Simulation summary

r²SCAN run on Pt9Zr2Hf (P4/mmm) finished: lightness (L*) = 79, CIELAB a* = 4, yellowness (b*) = -3, CIELAB chroma = 5